Calculated properties

Q: What does r²SCAN give for orthorhombic TiVH3 (space group Pmm2)?
A: The volumetric mass density is 4.39 g/cm3, the E_coh is 3.64 eV atom⁻¹ and the density of states at the Fermi level is 0.177 per eV per atom.

Task: estimate the PBEsol with the coupling to phonons result for tetragonal Y2AsTe3 (space group P-4m2).
Answer: electronic heat capacity coefficient γ_el 2.71 mJ/(mol K²)

Q: What does a switching path (energies and Berry phases in r2SCAN) give for Li2TaVO6 (space group R3)?
A: The intrinsic coercive field is 16.9 MV/cm.

Q: What does r2SCAN+rVV10 give for orthorhombic SrBr2·H2O (space group Pnma)?
A: The magnetic moment per atom is 0.00 μB per atom.

Task: estimate the r²SCAN result for Mo5Si6 (space group I4/mmm).
Answer: volumetric mass density 7.11 g/cm3, decomposition energy (negative if stable) 308 meV/atom, E_coh 5.24 eV atom⁻¹ and density of states at the Fermi level 0.85 per eV per atom

Task: estimate the r2SCAN, an upper bound result for orthorhombic TaVO5 (space group Pnma).
Answer: E_nonpolar − E_polar 0.0 meV/atom and polarisation reversal barrier 0.0 meV/atom

Task: estimate the GGA-PBEsol result for orthorhombic LaBN (space group Cmcm).
Answer: ω_log 31.3 meV, defect-free London length λ_L 57 nm, superconducting coherence length in the clean limit 90 nm, relative spread of the superconducting gap Δ_k across the Fermi surface 50 % and λ⟨ω²⟩ 1231 meV²

Task: estimate the HSE result for monoclinic CsTlF2 (space group C2/c).
Answer: theoretical min. direct gap 4.72 eV